Mg<sub>4</sub>Hg<sub>2</sub>Te<sub>3</sub>S<sub>3</sub> (space group P1, triclinic) was studied in DFT-HSE06, where its average nearest-neighbor distance around S (CN = 4) equals 2.530 Å.
CaLuLiS<sub>3</sub> (space group C2/m, monoclinic) was studied in DFT-HSE06, where its theoretical smallest direct gap equals 2.799 eV.
Within DFT-r2SCAN, Rb2PdF2Cl2 (space group Pmm2) is found to have a static dielectric constant ε<sub>0</sub> of 4.8.
Within DFT-PBEsol, HfNiP (space group P-6m2, hexagonal) ((0001) plane strained biaxially by +2.4%, remaining dimensions unchanged) (remark: without LO-TO splitting) is found to have a maximum zone-center phonon frequency (no LO-TO splitting) of 397 1/cm.